Calculated properties

- Pt₄CuSe₈ [F4̄3m, cubic]: r2SCAN 3d orbital population per Cu atom (occupied states) 9.7, E_F-referenced center of mass of the occupied Cu 3d partial DOS -2.89 eV, 5d orbital population per Pt atom (occupied states) 8.5, E_F-referenced center of mass of the occupied Pt 5d partial DOS -4.68 eV, 4p orbital population per Se atom (occupied states) 4.4, E_F-referenced center of mass of the occupied Se 4p partial DOS -4.37 eV
- Ga₄Ag₂Mg [Imm2, orthorhombic]: r2SCAN 4d orbital population per Ag atom (occupied states) 9.8, E_F-referenced center of mass of the occupied Ag 4d partial DOS -5.40 eV, 4s orbital population per Ga atom (occupied states) 1.3, E_F-referenced center of mass of the occupied Ga 4s partial DOS -6.06 eV, 4p orbital population per Ga atom (occupied states) 2.3, E_F-referenced center of mass of the occupied Ga 4p partial DOS -3.53 eV